Task: estimate the DFT-r2SCAN result for a Si vacancy with added H near the interface of pseudomorphic Si0.75Ge0.25 on Si(001) (3.4 Å into the Si from interface 1) (remark: one site in one model; this method missed its lab check).
Answer: Si-H bond length (charge state 0) 1.484 Å, harmonic Si-H stretch wavenumber (charge state 0) 2169 cm-1, anharmonic Si-H stretch wavenumber (charge state 0) 2077 cm-1, harmonic Si-D stretch wavenumber (charge state 0) 1561 cm-1 and anharmonic Si-D stretch wavenumber (charge state 0) 1514 cm-1